First-principles data

formula; space group; case; method; result
ordered Ge0.75Si0.25; P-4m2; H(i); the study of a defect (r2SCAN, against HSE06's band edges); ΔE_f of the defect at midgap under optimal growth conditions for its formation 2.07 eV
Ba3TaAs3O; Pnma; Pb(As); the study of a defect (r2SCAN+rVV10, against HSE06's band edges, with one trapped carrier's self-interaction removed); "ΔE_f of the defect at midgap under optimal growth conditions for its formation 1.36 eV; formation energy of the defect on its preferred site (Fermi level at midgap, most favourable chemical potentials) 1.36 eV"
stannite Cu2HgSnSe4; -; Li(i); the study of a defect (r2SCAN, against HSE06's band edges); "ΔE_f of the defect at midgap under optimal growth conditions for its formation 0.43 eV; energy to form the interstitial from its elemental reservoir at a mid-gap Fermi level -1.54 eV"
Ge3N4; P31c; Lu on Ge's site; the study of a defect (r2SCAN, against HSE06's band edges, with one trapped carrier's self-interaction removed); ΔE_f of the defect at midgap under optimal growth conditions for its formation 2.52 eV
Mg2AsN3; Cmc21; Na(i); the study of a defect (r2SCAN, against HSE06's band edges, with one trapped carrier's self-interaction removed); "ΔE_f of the defect at midgap under optimal growth conditions for its formation 3.21 eV; energy to form the interstitial from its elemental reservoir at a mid-gap Fermi level 2.13 eV"
Ga4SiO8; C2/m; interstitial Li; the study of a defect (r2SCAN, against HSE06's band edges); "ΔE_f of the defect at midgap under optimal growth conditions for its formation -0.23 eV; energy to form the interstitial from its elemental reservoir at a mid-gap Fermi level -2.57 eV"
verbeekite (PdSe2); -; Na(i); the study of a defect (r2SCAN, against HSE06's band edges); "ΔE_f of the defect at midgap under optimal growth conditions for its formation 1.22 eV; energy to form the interstitial from its elemental reservoir at a mid-gap Fermi level -0.68 eV"
AgCuInGaTe4; I-4; interstitial Be; the study of a defect (r2SCAN+rVV10, against HSE06's band edges); "ΔE_f of the defect at midgap under optimal growth conditions for its formation 2.50 eV; energy to form the interstitial from its elemental reservoir at a mid-gap Fermi level 2.00 eV"
La3RhO6; R-3; H(i); the study of a defect (r2SCAN, against HSE06's band edges); ΔE_f of the defect at midgap under optimal growth conditions for its formation 1.18 eV
Cu2HgSiTe2Se2; C2; interstitial O; the study of a defect (r2SCAN+rVV10, against HSE06's band edges); "ΔE_f of the defect at midgap under optimal growth conditions for its formation 2.43 eV; energy to form the interstitial from its elemental reservoir at a mid-gap Fermi level -1.99 eV"
Ba2Si3O8; P21; Ag(i); the study of a defect (r2SCAN, against HSE06's band edges); "ΔE_f of the defect at midgap under optimal growth conditions for its formation 2.03 eV; energy to form the interstitial from its elemental reservoir at a mid-gap Fermi level 2.03 eV"
CuHg2AlS4; I-4; interstitial F; the study of a defect (r2SCAN, against HSE06's band edges, with one trapped carrier's self-interaction removed); "ΔE_f of the defect at midgap under optimal growth conditions for its formation 1.85 eV; energy to form the interstitial from its elemental reservoir at a mid-gap Fermi level -2.22 eV"
LaNb7O12; P21/c; interstitial Li; the study of a defect (r2SCAN, against HSE06's band edges); "ΔE_f of the defect at midgap under optimal growth conditions for its formation 0.31 eV; energy to form the interstitial from its elemental reservoir at a mid-gap Fermi level -1.55 eV"
ordered Ga0.5Al0.5Sb; P-4m2; P(i); the study of a defect (r2SCAN+rVV10, against HSE06's band edges); "ΔE_f of the defect at midgap under optimal growth conditions for its formation 3.14 eV; energy to form the interstitial from its elemental reservoir at a mid-gap Fermi level 2.16 eV"
Sb4Se3S3; Pmc21; Ni on Sb's site; the study of a defect (r2SCAN+rVV10, against HSE06's band edges); ΔE_f of the defect at midgap under optimal growth conditions for its formation 0.88 eV
β-V2O5; -; Mn(V); the study of a defect (r2SCAN+rVV10, against HSE06's band edges); ΔE_f of the defect at midgap under optimal growth conditions for its formation 1.64 eV
Ag2CuPTe4; I-4; Mg(i); the study of a defect (r2SCAN+rVV10, against HSE06's band edges); "ΔE_f of the defect at midgap under optimal growth conditions for its formation 1.69 eV; energy to form the interstitial from its elemental reservoir at a mid-gap Fermi level -0.46 eV"
Cu2In2Te3S; C2; N(i); the study of a defect (r2SCAN+rVV10, against HSE06's band edges); "ΔE_f of the defect at midgap under optimal growth conditions for its formation 3.41 eV; energy to form the interstitial from its elemental reservoir at a mid-gap Fermi level 2.38 eV"
ZnTa2O6; Pbcn; Mg(i); the study of a defect (r2SCAN, against HSE06's band edges, with one trapped carrier's self-interaction removed); "ΔE_f of the defect at midgap under optimal growth conditions for its formation -0.87 eV; energy to form the interstitial from its elemental reservoir at a mid-gap Fermi level -3.94 eV"
InAlP2; P-4m2; interstitial Zn; the study of a defect (r2SCAN, against HSE06's band edges); "ΔE_f of the defect at midgap under optimal growth conditions for its formation 1.91 eV; energy to form the interstitial from its elemental reservoir at a mid-gap Fermi level 1.91 eV"
Mg3Te2Se; Cc; Na(i); the study of a defect (r2SCAN+rVV10, against HSE06's band edges); "ΔE_f of the defect at midgap under optimal growth conditions for its formation 0.27 eV; energy to form the interstitial from its elemental reservoir at a mid-gap Fermi level -0.41 eV"
TiGeTe6; C2/m; interstitial Ga; the study of a defect (r2SCAN+rVV10, against HSE06's band edges); "ΔE_f of the defect at midgap under optimal growth conditions for its formation 1.66 eV; energy to form the interstitial from its elemental reservoir at a mid-gap Fermi level 0.74 eV"
BiTaO4; P-1; Fe(i); the study of a defect (r2SCAN, against HSE06's band edges); "ΔE_f of the defect at midgap under optimal growth conditions for its formation 1.57 eV; energy to form the interstitial from its elemental reservoir at a mid-gap Fermi level 0.98 eV"
Bi4As2Se3; P-3m1; vanadium substituting for bismuth; the study of a defect (r2SCAN+rVV10, against HSE06's band edges); "ΔE_f of the defect at midgap under optimal growth conditions for its formation 1.13 eV; formation energy of the defect on its preferred site (Fermi level at midgap, most favourable chemical potentials) 1.13 eV"
Bi2O2S; Pnnm; Si(Bi); the study of a defect (r2SCAN, against HSE06's band edges); ΔE_f of the defect at midgap under optimal growth conditions for its formation 1.92 eV
Ag2Ga2Se3S; C2; Li(i); the study of a defect (r2SCAN, against HSE06's band edges); "ΔE_f of the defect at midgap under optimal growth conditions for its formation 0.96 eV; energy to form the interstitial from its elemental reservoir at a mid-gap Fermi level -1.28 eV"
HfTaN3; Pnma; As(Hf); the study of a defect (r2SCAN, against HSE06's band edges); "ΔE_f of the defect at midgap under optimal growth conditions for its formation 4.67 eV; formation energy of the defect on its preferred site (Fermi level at midgap, most favourable chemical potentials) 4.67 eV"
Zn3TeS2; Cc; Ca(i); the study of a defect (r2SCAN, against HSE06's band edges); "ΔE_f of the defect at midgap under optimal growth conditions for its formation 2.98 eV; energy to form the interstitial from its elemental reservoir at a mid-gap Fermi level 0.02 eV"
MgBeSn2P4; I-4; interstitial Cl; the study of a defect (r2SCAN, against HSE06's band edges); "ΔE_f of the defect at midgap under optimal growth conditions for its formation 3.77 eV; energy to form the interstitial from its elemental reservoir at a mid-gap Fermi level 1.18 eV"
Hf2ON2; P1; S(i); the study of a defect (r2SCAN, against HSE06's band edges); "ΔE_f of the defect at midgap under optimal growth conditions for its formation 5.12 eV; energy to form the interstitial from its elemental reservoir at a mid-gap Fermi level 3.22 eV"
SnNbO4; Cm; Al(i); the study of a defect (r2SCAN, against HSE06's band edges, with one trapped carrier's self-interaction removed); "ΔE_f of the defect at midgap under optimal growth conditions for its formation 0.81 eV; energy to form the interstitial from its elemental reservoir at a mid-gap Fermi level -3.29 eV"
BaGa2Sb2; Pnma; Cu(i); the study of a defect (r2SCAN+rVV10, against HSE06's band edges); "ΔE_f of the defect at midgap under optimal growth conditions for its formation 0.97 eV; energy to form the interstitial from its elemental reservoir at a mid-gap Fermi level 0.92 eV"